PBEsol ΔSCF on r2SCAN+rVV10 geometries predicts that a Zn atom (in C2H5Zn; bonded to C, and to O of the surface) of the adsorbed product of the step ZnEt2 → ZnEt* + Et* on pristine (10-10)-oriented slab of wurtzite-phase ZnO (surface coverage 0.75 nm⁻²) (remark: not checked against measurements; the product may have lower forms) has a Zn 2p3/2 BE shift referenced to Zn bonded to 2 C in the free diethylzinc molecule of -0.89 eV.